DFT results

With r2SCAN, we obtain for Mn$_3$Sn$_2$ (R$\bar{3}$m) a ⟨q$_{Bader}$⟩(Mn) of 0.27 e and a ⟨q$_{Bader}$⟩(Sn) of -0.40 e. Calculations on Hf$_2$V$_3$Cr (R$\bar{3}$m) with r2SCAN yield an abs(m$_{spin}$) on Hf (SOC) of 0.14 μB, an abs(m$_{spin}$) on V (SOC) of 1.01 μB, an abs(m$_{spin}$) on Cr (SOC) of 2.18 μB and a total m$_s$ (with SOC) of 1.93 μB per formula unit.